Relaxed structures from a DFT study of interstitial Au in Al7BN8 (Cm)

They can include metastable forms and reference structures, such as a clean host or a free molecule. Learned potentials proposed many of the starting structures, and made any amorphous part.

A periodic cell (Al42AuB6N48, charge -2, atomic moments summing to 0.5 μB), relaxed in r2SCAN with forces of up to 0.15 eV/Å left:
97
Lattice="9.7657 0 0.0055 4.8829 -9.1373 0.0027 -0.0177 0 -10.5579" pbc="T T T"
Al 9.716 -6.104 -10.535
N 12.779 -6.108 -10.453
Al 4.88 -3.061 -10.545
Al 9.895 -3.067 -10.53
N 8.025 -3.028 -10.545
Al -0.005 -0.022 -10.547
Al 4.987 -0.002 -10.53
Al 4.846 -6.114 -10.37
N 7.79 -6.121 -10.416
Al 2.494 -1.542 -9.665
Al 7.377 -1.528 -9.666
N 5.455 -7.672 -9.58
Al 7.33 -7.722 -9.591
N 10.335 -7.605 -9.606
Al 12.208 -7.607 -9.571
Al 2.45 -4.603 -9.589
N 10.346 -4.605 -9.608
N 5.445 -4.547 -9.577
Al 7.331 -4.489 -9.62
N 5.495 -1.549 -9.64
N 10.387 -1.523 -9.626
N 7.916 -1.641 -7.857
N 3.034 -1.453 -7.852
Al 4.948 -1.531 -7.863
N 7.916 -7.795 -7.799
Al 9.829 -7.662 -7.826
Al 4.945 -7.645 -7.805
N 3.029 -4.724 -7.761
Al 4.935 -4.586 -7.807
Al 9.826 -4.563 -7.827
N 7.912 -4.443 -7.825
Al 9.829 -1.568 -7.849
N 12.802 -7.515 -7.746
B 7.351 -3.03 -7.058
N 5.564 -6.113 -6.979
Al 7.403 -6.108 -7.022
N 10.606 -6.116 -7.025
B 12.248 -6.121 -6.975
N 10.421 -3.059 -6.954
N 5.682 -3.05 -7.031
B 2.479 -0.088 -7.039
N 0.814 -0.043 -7.014
N 5.55 -0.036 -6.979
Al 2.493 -3.062 -6.949
Al 7.389 -0.054 -6.937
N 7.844 -3.017 -5.627
N 3.004 -0.122 -5.584
N 12.831 -6.125 -5.395
N 8.08 -6.131 -5.3
Al 9.979 -6.124 -5.266
Al 4.948 -6.111 -5.245
N 3.185 -3.06 -5.245
Al 9.725 -3.075 -5.187
Al 5.051 -3.042 -5.247
Al 0.147 -0.059 -5.242
N 8.059 -0.079 -5.22
Al 4.905 -0.034 -5.228
Al 7.409 -7.799 -4.545
Al 7.43 -4.452 -4.483
N 10.521 -7.655 -4.421
Al 12.358 -7.682 -4.357
Al 2.58 -4.574 -4.368
N 10.511 -4.596 -4.417
N 5.532 -7.632 -4.334
N 5.537 -4.596 -4.328
Al 2.554 -1.565 -4.314
N 10.439 -1.56 -4.327
N 5.554 -1.531 -4.319
Al 7.477 -1.621 -4.245
N 8.396 -3.403 -3.233
N 8.302 -8.511 -3.07
Au 7.878 -6.142 -2.801
Al 9.954 -7.738 -2.658
Al 9.876 -4.475 -2.676
Al 9.762 -1.615 -2.578
Al 4.944 -1.499 -2.562
Al 4.968 -7.658 -2.524
N 12.825 -7.678 -2.49
Al 4.967 -4.558 -2.528
N 3.059 -4.512 -2.501
N 3.056 -1.883 -2.453
N 7.905 -1.166 -2.376
Al 2.518 -0.232 -1.754
N 10.653 -9.135 -1.663
B 12.249 -9.093 -1.655
N 10.374 -6.103 -1.719
Al 12.244 -6.096 -1.666
B 2.49 -3.124 -1.71
N 10.663 -3.084 -1.683
N 5.572 -3.032 -1.704
Al 7.417 -2.918 -1.739
N 0.688 -0.048 -1.708
N 5.498 -6.1 -1.521
B 6.963 -5.719 -1.099
N 3.014 -3.104 -0.07
N 12.776 -9.092 -0.042
N 3.126 -0.028 -0.007

A periodic cell (Al105AuB15N120, charge -2, atomic moments summing to 0.5 μB), relaxed in r2SCAN with forces of up to 0.11 eV/Å left:
241
Lattice="9.7746 -9.1373 5.2844 -9.7746 -9.1373 -5.2844 4.8652 -9.1373 -10.5552" pbc="T T T"
N -1.857 -19.719 -13.159
N -1.854 -16.871 -13.154
Al -4.822 -16.743 -13.153
Al 0.029 -22.833 -13.067
Al 0.061 -19.781 -13.137
Al 0.064 -16.767 -13.144
Al 0.068 -13.697 -13.144
B -2.433 -18.33 -12.368
N 0.809 -21.304 -12.262
N 0.647 -18.276 -12.27
N -4.221 -15.234 -12.281
Al -2.373 -15.229 -12.319
N 0.85 -15.232 -12.332
N -1.923 -18.35 -10.929
N -1.935 -12.185 -10.867
N 3.066 -15.224 -10.718
N 2.976 -21.314 -10.648
N -1.7 -15.254 -10.602
Al -4.861 -15.232 -10.55
Al 0.196 -15.24 -10.572
N 3.114 -24.371 -10.533
Al 0.12 -21.314 -10.514
Al -0.038 -18.258 -10.523
N 3.168 -18.303 -10.548
Al -0.048 -12.227 -10.521
N 3.145 -12.165 -10.547
Al -2.371 -16.874 -9.876
N 5.48 -25.911 -9.654
N 5.486 -22.826 -9.651
N 0.78 -16.766 -9.745
Al 2.609 -16.77 -9.695
N -4.254 -16.748 -9.651
Al -2.337 -13.691 -9.716
N 0.74 -13.718 -9.715
Al 2.573 -13.69 -9.678
N 5.493 -10.63 -9.651
Al 2.487 -22.877 -9.637
N 0.611 -19.775 -9.63
Al 2.488 -19.757 -9.631
N 5.512 -19.831 -9.643
N 5.471 -16.748 -9.617
N -4.24 -13.748 -9.601
N 5.471 -13.71 -9.618
N 0.588 -10.707 -9.624
Al 2.464 -10.71 -9.632
N -1.37 -17.774 -8.491
N -1.447 -12.832 -8.364
Al 0.295 -16.909 -7.983
Al 0.159 -13.612 -7.956
Al 4.956 -22.863 -7.867
N 7.926 -22.736 -7.863
Al 0.024 -19.794 -7.864
Al 4.971 -19.797 -7.864
Al 9.838 -19.818 -7.853
Al -0.015 -10.716 -7.851
Al 4.951 -10.678 -7.875
Al -4.8 -10.64 -7.859
N 3.041 -22.981 -7.799
N 7.924 -19.898 -7.848
N 3.07 -19.686 -7.795
N 3.042 -16.872 -7.799
Al 4.95 -16.773 -7.832
Al 9.814 -16.762 -7.802
N 7.905 -16.64 -7.76
N 7.897 -13.834 -7.757
Al 4.952 -13.695 -7.834
Al -4.849 -13.639 -7.829
N 3.052 -13.59 -7.8
N -6.731 -10.776 -7.814
N 3.053 -10.787 -7.801
N 3.036 -7.494 -7.798
Au -1.93 -15.803 -7.725
N -1.905 -10.359 -7.706
N 5.682 -9.147 -7.056
N 0.666 -21.323 -7
Al 2.507 -21.327 -6.982
N 5.69 -21.333 -7.04
B 7.345 -21.312 -7.038
N 10.42 -21.325 -6.984
N 0.927 -18.34 -6.973
B 2.494 -18.331 -6.961
N 5.546 -18.289 -6.982
Al 7.386 -18.304 -6.952
N 10.58 -18.29 -6.986
N 0.615 -15.234 -7.033
Al 2.482 -15.222 -6.99
N 5.702 -15.235 -7.001
B 7.326 -15.236 -6.965
N 10.412 -15.231 -6.972
B -7.322 -12.184 -7.017
N 0.909 -12.165 -6.977
B 2.471 -12.156 -6.972
N 5.543 -12.176 -6.985
Al 7.38 -12.171 -6.963
N -4.238 -12.138 -6.981
Al -2.382 -12.11 -6.986
N 0.649 -9.168 -7.002
Al 2.487 -9.152 -6.987
N -4.094 -9.095 -7.009
B -2.425 -9.097 -7.006
N -4.383 -15.142 -6.801
B -2.884 -14.738 -6.395
N 3.025 -18.288 -5.375
N 12.738 -18.287 -5.377
N 7.86 -15.242 -5.381
N -6.801 -12.188 -5.419
N 3.023 -12.176 -5.373
N -1.895 -9.097 -5.357
N 3.008 -6.094 -5.394
N 3.158 -21.328 -5.258
Al 5.048 -21.337 -5.255
Al 0.136 -18.274 -5.265
Al 4.921 -18.3 -5.253
Al -0.065 -15.213 -5.285
N 3.131 -15.23 -5.264
Al 9.758 -15.239 -5.251
Al -4.902 -12.164 -5.271
Al 0.14 -12.176 -5.256
Al 4.915 -12.172 -5.256
Al 5.015 -9.151 -5.277
N -6.635 -9.136 -5.284
Al -4.756 -9.124 -5.261
Al 0.002 -9.136 -5.279
N 3.142 -9.142 -5.263
Al 0.136 -6.098 -5.255
N 8.011 -18.316 -5.221
Al 9.883 -18.301 -5.228
Al 5.01 -15.234 -5.248
N 8.021 -12.177 -5.237
N -1.734 -12.145 -5.233
N -1.994 -15.177 -5.074
N 0.62 -19.825 -4.362
Al 2.509 -19.84 -4.366
N 0.6 -16.717 -4.376
Al 2.49 -16.722 -4.382
Al 12.255 -16.727 -4.355
N 0.613 -13.731 -4.365
Al 2.494 -13.735 -4.378
N 5.506 -13.688 -4.35
N -4.261 -10.67 -4.36
Al -2.378 -10.651 -4.361
Al -7.274 -10.634 -4.41
Al 2.51 -10.625 -4.362
Al -7.277 -7.642 -4.408
N -4.265 -7.581 -4.364
Al -2.384 -7.572 -4.35
N 0.641 -7.64 -4.36
Al 2.521 -7.648 -4.363
N 0.629 -4.548 -4.366
Al 2.504 -4.539 -4.373
Al 7.442 -19.871 -4.296
N 5.537 -19.802 -4.342
Al -2.437 -16.818 -4.308
N 5.502 -16.78 -4.348
Al 7.385 -16.808 -4.343
N 10.377 -16.739 -4.346
Al 7.388 -13.678 -4.347
N 10.381 -13.738 -4.345
N -4.343 -13.635 -4.279
Al -2.45 -13.57 -4.275
N 5.542 -10.667 -4.35
N 0.633 -10.629 -4.35
Al 7.443 -10.636 -4.334
Al 0.065 -16.765 -2.592
Al 9.841 -16.781 -2.563
Al 4.944 -16.729 -2.576
Al 0.068 -13.68 -2.587
Al 4.949 -13.724 -2.578
Al 9.847 -13.706 -2.562
Al 0.081 -10.662 -2.579
Al 4.984 -10.652 -2.579
Al 0.101 -7.6 -2.583
Al 0.097 -4.583 -2.586
N -1.855 -16.907 -2.487
N 7.931 -16.837 -2.508
N 3.025 -16.617 -2.54
N 3.032 -13.834 -2.536
N 7.933 -13.649 -2.508
N -1.852 -13.531 -2.461
N 7.9 -11.023 -2.457
N -1.833 -10.773 -2.511
N 3.066 -10.53 -2.522
N 3.077 -7.738 -2.519
Al 5.012 -7.596 -2.546
N -1.814 -7.488 -2.52
N -1.817 -4.694 -2.525
N 3.021 -4.417 -2.528
N 0.808 -15.225 -1.752
Al 7.44 -9.332 -1.77
N 0.66 -18.272 -1.725
Al 2.503 -18.27 -1.722
Al -2.386 -15.223 -1.706
B 2.451 -15.226 -1.74
N 5.538 -15.227 -1.711
Al 7.382 -15.243 -1.685
N 10.609 -15.242 -1.725
B 12.235 -15.239 -1.712
B 7.357 -12.259 -1.731
B -2.415 -12.178 -1.686
N 0.673 -12.176 -1.719
Al 2.515 -12.179 -1.716
N 5.69 -12.212 -1.731
Al -2.38 -9.132 -1.699
N 0.853 -9.132 -1.741
B 2.482 -9.125 -1.726
N 5.598 -9.135 -1.714
B -2.382 -6.092 -1.738
N 0.707 -6.09 -1.73
Al 2.552 -6.085 -1.684
Al -2.383 -3.05 -1.705
N 0.826 -3.041 -1.744
N 2.981 -15.229 -0.155
N 7.879 -12.213 -0.083
N 2.997 -9.131 -0.13
Al 0.125 -15.23 0.007
Al 4.886 -15.227 0.003
N 8.034 -15.229 0.038
Al 0.009 -12.182 -0.001
N 3.15 -12.185 0.006
Al 5.028 -12.192 0.021
Al 9.775 -12.19 0
Al 0.161 -9.155 0.012
Al 4.898 -9.136 -0.002
N 8.025 -9.128 -0.007
Al 0.073 -6.089 -0.008
Al 0.14 -3.034 0.011
N 3.017 -6.092 0.108
Al 4.85 -6.074 0.211
Al 2.503 -13.68 0.881
N 5.514 -13.735 0.918
Al 7.394 -13.745 0.93
Al 2.521 -10.691 0.891
N 5.517 -10.637 0.915
Al 7.398 -10.641 0.907
N 5.455 -7.654 0.973
Al 2.475 -7.615 0.958
Al 2.471 -4.569 0.957
Al 9.848 -10.65 2.698
N 7.934 -10.536 2.756
B 7.349 -9.141 3.586
Al 9.77 -9.14 5.278

A periodic cell (Al105AuB15N120, charge -2, atomic moments summing to 0.5 μB), relaxed in r2SCAN with forces of up to 0.13 eV/Å left:
241
Lattice="9.7746 -9.1373 5.2844 -9.7746 -9.1373 -5.2844 4.8652 -9.1373 -10.5552" pbc="T T T"
Al 0.035 -22.839 -13.08
Al 0.062 -19.785 -13.145
N -1.855 -19.716 -13.145
N -1.856 -16.882 -13.132
Al 0.06 -16.76 -13.142
Al -4.825 -16.747 -13.146
Al 0.06 -13.691 -13.141
N 0.806 -21.306 -12.271
B -2.428 -18.328 -12.345
N 0.652 -18.276 -12.285
N -4.225 -15.234 -12.28
Al -2.38 -15.23 -12.313
N 0.847 -15.229 -12.329
N -1.908 -18.357 -10.883
N -1.943 -12.162 -10.941
N 2.966 -21.315 -10.658
N 3.05 -15.226 -10.706
N -1.701 -15.248 -10.592
Al 0.198 -15.236 -10.568
N 3.112 -24.369 -10.533
Al 0.117 -21.316 -10.519
Al -0.016 -18.262 -10.549
N 3.154 -18.298 -10.549
Al -4.861 -15.224 -10.549
Al -0.068 -12.203 -10.504
N 3.15 -12.165 -10.541
Al -2.377 -16.89 -9.841
Al -2.351 -13.588 -9.764
N 5.479 -22.825 -9.656
N 5.499 -19.829 -9.652
N 0.748 -16.774 -9.729
Al 2.583 -16.774 -9.68
N 0.73 -13.711 -9.716
Al 2.562 -13.683 -9.669
N 5.48 -25.911 -9.646
Al 2.482 -22.877 -9.639
N 0.597 -19.77 -9.631
Al 2.48 -19.757 -9.635
N -4.254 -16.743 -9.638
N 5.47 -16.747 -9.617
N -4.252 -13.72 -9.63
N 5.478 -13.715 -9.619
N 0.611 -10.681 -9.635
Al 2.471 -10.702 -9.631
N 5.497 -10.631 -9.644
Al -2.3 -10.765 -9.543
N -1.39 -12.502 -8.525
N -1.476 -17.578 -8.346
Al 0.218 -16.882 -7.962
Au -1.883 -15.269 -8.04
Al 0.103 -13.578 -7.978
Al 4.949 -22.864 -7.872
N 7.919 -22.749 -7.881
N 7.915 -19.892 -7.873
Al 0.035 -19.798 -7.856
Al 4.958 -19.789 -7.872
Al -0.051 -10.726 -7.877
Al 4.952 -10.678 -7.867
Al -4.786 -10.638 -7.858
N 3.035 -22.98 -7.801
Al 9.831 -19.821 -7.85
N 3.057 -19.682 -7.803
N 3.041 -16.876 -7.796
Al 4.949 -16.774 -7.831
Al 9.81 -16.762 -7.798
N 7.902 -16.643 -7.758
N 7.902 -13.839 -7.765
Al -4.809 -13.664 -7.836
Al 4.951 -13.696 -7.836
N 3.051 -13.588 -7.796
N -6.722 -10.78 -7.808
N 3.057 -10.789 -7.799
N 3.034 -7.496 -7.797
N -1.927 -10.277 -7.667
N 5.674 -21.327 -7.064
B 7.333 -21.299 -7.08
N 0.665 -21.325 -6.998
Al 2.506 -21.324 -6.984
N 10.416 -21.323 -6.978
N 0.91 -18.326 -6.982
B 2.485 -18.313 -6.97
N 5.543 -18.29 -6.981
N 10.582 -18.288 -6.99
N 0.608 -15.233 -7.029
Al 2.471 -15.222 -6.993
N 5.7 -15.235 -7.001
B 7.325 -15.243 -6.965
N 10.412 -15.231 -6.973
B -7.31 -12.182 -7.01
N 0.902 -12.168 -6.986
B 2.469 -12.165 -6.977
N 5.544 -12.179 -6.983
Al 7.38 -12.18 -6.968
N -4.218 -12.15 -6.993
Al -2.367 -12.048 -7.013
N 0.641 -9.172 -7.008
Al 2.477 -9.158 -6.991
N -4.112 -9.075 -6.996
N 5.694 -9.147 -7.042
B -2.442 -9.048 -6.979
Al 7.383 -18.314 -6.942
N -4.307 -15.204 -6.814
B -2.83 -14.796 -6.367
N 3.022 -18.285 -5.377
N 12.747 -18.281 -5.38
N 7.86 -15.247 -5.382
N -6.789 -12.188 -5.415
N 3.013 -12.178 -5.372
N 3.007 -6.092 -5.394
N 3.15 -21.321 -5.26
Al 5.037 -21.313 -5.272
Al 0.135 -18.276 -5.264
Al -0.053 -15.224 -5.289
N 3.128 -15.229 -5.267
Al 9.757 -15.239 -5.252
Al -4.889 -12.17 -5.283
Al 0.147 -12.175 -5.264
Al 4.904 -12.175 -5.259
N -1.728 -12.145 -5.255
N -6.639 -9.135 -5.273
Al -4.762 -9.118 -5.255
N -1.906 -9.075 -5.336
Al -0.008 -9.132 -5.288
N 3.137 -9.138 -5.264
Al 5.007 -9.149 -5.271
Al 0.132 -6.093 -5.253
Al 4.925 -18.303 -5.247
N 8.014 -18.324 -5.211
Al 9.885 -18.293 -5.231
Al 5.009 -15.237 -5.247
N 8.018 -12.191 -5.241
N -1.981 -15.226 -5.115
N 0.62 -19.825 -4.357
Al 2.51 -19.835 -4.364
N 0.605 -16.722 -4.371
Al 2.493 -16.723 -4.382
Al 12.254 -16.728 -4.354
N 0.607 -13.734 -4.367
Al 2.49 -13.739 -4.377
N 5.501 -13.687 -4.351
N -4.261 -10.672 -4.367
Al -7.271 -10.634 -4.402
Al -2.377 -10.649 -4.37
N 0.627 -10.626 -4.353
Al 2.504 -10.623 -4.365
Al -7.279 -7.643 -4.396
N -4.272 -7.573 -4.359
N 0.636 -7.638 -4.362
Al 2.513 -7.644 -4.369
N 0.635 -4.546 -4.361
Al 2.515 -4.536 -4.367
N 5.549 -19.801 -4.339
Al -2.435 -16.838 -4.297
N 5.499 -16.779 -4.344
Al 7.383 -16.814 -4.334
N 10.376 -16.732 -4.343
Al 7.381 -13.688 -4.349
N 10.376 -13.734 -4.345
N -4.333 -13.648 -4.295
Al -2.439 -13.59 -4.315
N 5.532 -10.671 -4.348
Al 7.427 -10.668 -4.34
Al -2.39 -7.555 -4.339
Al 0.07 -16.769 -2.589
Al 9.834 -16.779 -2.56
Al 4.938 -16.717 -2.573
Al 0.064 -13.685 -2.59
Al 4.945 -13.718 -2.578
Al 9.845 -13.708 -2.561
Al 0.078 -10.665 -2.584
Al 4.977 -10.651 -2.575
Al 0.097 -7.598 -2.585
Al 0.095 -4.58 -2.583
N -1.85 -16.904 -2.485
N 7.924 -16.799 -2.499
N 3.021 -16.616 -2.537
N 3.028 -13.834 -2.535
N 7.93 -13.625 -2.51
N -1.856 -13.542 -2.485
N 7.906 -10.99 -2.469
N -1.837 -10.779 -2.518
N 3.057 -10.529 -2.524
N 3.062 -7.741 -2.522
Al 4.981 -7.621 -2.548
N -1.817 -7.481 -2.513
N -1.819 -4.687 -2.519
N 3.047 -4.429 -2.522
N 0.666 -18.275 -1.72
Al 2.509 -18.272 -1.716
Al -2.386 -15.225 -1.706
N 0.806 -15.227 -1.75
B 2.446 -15.23 -1.739
N 5.536 -15.214 -1.706
Al 7.379 -15.215 -1.68
N 10.608 -15.239 -1.721
B 12.232 -15.237 -1.711
B -2.422 -12.176 -1.699
N 0.665 -12.179 -1.722
Al 2.507 -12.181 -1.721
N 5.693 -12.205 -1.733
B 7.357 -12.241 -1.734
Al 7.425 -9.322 -1.741
Al -2.376 -9.132 -1.706
N 0.843 -9.133 -1.742
B 2.47 -9.129 -1.723
N 5.587 -9.137 -1.704
B -2.386 -6.088 -1.731
N 0.7 -6.089 -1.726
Al 2.541 -6.086 -1.69
Al -2.389 -3.046 -1.694
N 0.836 -3.043 -1.74
N 2.977 -15.233 -0.154
N 7.88 -12.206 -0.093
N 2.991 -9.13 -0.134
Al 0.122 -15.232 0.009
Al 4.88 -15.221 0.006
N 8.029 -15.216 0.044
Al -0.001 -12.182 -0.005
N 3.144 -12.186 0
Al 5.023 -12.189 0.02
Al 9.778 -12.191 0.004
Al 0.149 -9.15 0.011
Al 4.891 -9.142 0.006
N 8.022 -9.137 0.008
Al 0.06 -6.091 -0.003
Al 0.144 -3.036 0.016
Al 0 -0.003 -0.002
N 3.036 -6.097 0.092
Al 4.867 -6.09 0.194
Al 2.496 -13.684 0.872
N 5.512 -13.728 0.92
Al 7.391 -13.733 0.933
Al 2.508 -10.689 0.877
N 5.515 -10.64 0.92
Al 7.396 -10.647 0.916
Al 2.479 -4.577 0.949
N 5.457 -7.662 0.979
Al 2.474 -7.612 0.956
Al 9.851 -10.652 2.704
N 7.936 -10.538 2.762
B 7.351 -9.142 3.589

A periodic cell (Al42AuB6N48, charge -3), relaxed in r2SCAN with forces of up to 0.16 eV/Å left:
97
Lattice="9.7657 0 0.0055 4.8829 -9.1373 0.0027 -0.0177 0 -10.5579" pbc="T T T"
N 12.857 -6.072 -10.538
Al 4.749 -3.045 -10.49
N 3.097 -0.04 -10.549
N 5.462 -7.669 -9.655
N 10.352 -7.585 -9.67
N 5.535 -4.604 -9.745
Al 7.376 -4.555 -9.747
N 10.4 -4.576 -9.693
N 5.537 -1.5 -9.733
Al 7.372 -1.55 -9.744
N 10.41 -1.512 -9.676
Al 7.343 -7.685 -9.625
Al 12.231 -7.589 -9.635
Al 2.541 -4.491 -9.599
Al 2.559 -1.571 -9.556
N 3.586 -3.051 -8.84
Al 4.778 -4.49 -7.996
Al 4.788 -1.623 -7.988
Al 9.772 -7.686 -7.887
Al 4.892 -7.574 -7.881
Al 9.871 -4.589 -7.904
N 7.948 -4.453 -7.927
N 7.942 -1.655 -7.932
Al 9.862 -1.515 -7.899
N 7.867 -7.657 -7.805
N 12.753 -7.615 -7.827
N 2.893 -5.003 -7.723
N 2.904 -1.11 -7.698
Al 2.561 -3.029 -7.225
B 7.342 -3.042 -7.152
N 5.488 -6.034 -7.07
N 5.733 -3.055 -7.107
N 10.457 -3.051 -7.065
N 5.487 -0.08 -7.06
N 5.622 -9.067 -7.022
B 7.284 -9.035 -6.996
B 12.181 -6.251 -7.049
N 10.507 -6.188 -7.043
Al 7.33 -6.007 -7.04
Al 7.33 -0.112 -7.029
N 7.871 -3.019 -5.69
N 12.735 -6.254 -5.473
N 7.836 -9.062 -5.38
Al 5.057 -3.07 -5.354
N 3.151 -3.05 -5.411
Al 9.722 -3.023 -5.357
Al 4.942 -9.117 -5.303
Al 9.818 -6.159 -5.324
Al 4.88 -6.077 -5.334
N 7.974 -6.056 -5.287
N 7.958 -0.083 -5.272
Al 4.855 -0.042 -5.335
Al 12.162 -4.638 -4.808
N 10.332 -4.582 -4.48
Al 7.532 -4.421 -4.453
Al 2.468 -1.537 -4.512
N 10.342 -7.671 -4.391
Al 12.221 -7.72 -4.39
N 5.453 -7.579 -4.377
Al 7.341 -7.542 -4.375
N 5.615 -4.596 -4.45
Al 7.402 -1.65 -4.351
N 5.473 -1.535 -4.391
N 10.367 -1.526 -4.446
Al 9.704 -4.492 -2.694
Au 3.324 -4.299 -2.655
Al 9.692 -1.503 -2.704
Al 4.897 -7.659 -2.609
Al 9.804 -7.603 -2.621
Al 5.789 -4.694 -2.611
N 2.982 -1.571 -2.644
Al 4.974 -1.549 -2.605
N 12.756 -7.76 -2.54
N 7.919 -7.55 -2.533
N 7.838 -1.191 -2.481
N 7.763 -4.937 -2.442
Al 7.488 -2.963 -1.89
N 10.539 -9.102 -1.761
N 10.359 -6.036 -1.785
N 10.508 -2.943 -1.821
N 0.626 -0.037 -1.777
Al 7.347 -9.127 -1.718
B 12.205 -9.09 -1.728
N 5.74 -6.274 -1.694
B 7.377 -6.273 -1.657
Al 12.178 -6.239 -1.674
N 5.569 -3.069 -1.735
B 2.227 -2.603 -1.71
N 2.887 -2.998 -0.507
N 12.758 -9.09 -0.143
N 7.898 -6.181 -0.117
N 8.048 -3.049 -0.094
Al 9.877 -9.13 -0.012
Al 4.99 -6.126 0.002
Al 9.777 -6.079 -0.02
Al 9.911 -3.037 -0.016
Al 9.771 -0.024 -0.03
